According to MACE-MPA-0 (machine-learned potential), GaZnPdRh [F-43m] has a compression modulus of 160 GPa.
According to DFT (PBEsol), In2AuPd [P-3m1] ((0001) plane strained biaxially by -3%) has a mean density of states in a window of roughly ±0.2 eV centred on EF of 0.482 states/eV per atom, an average Fermi velocity of 8.280 10⁵ m/s, an elastic strain energy of 15.72 meV per atom and a mean biaxial stress (tension positive) of -3.095 GPa.